DFT results

With PET-OMat-S (machine-learned potential), we obtain for AuCuBr2 (space group P3m1) (remark: without LO-TO splitting) a highest optical phonon frequency at Γ of 184 cm⁻¹.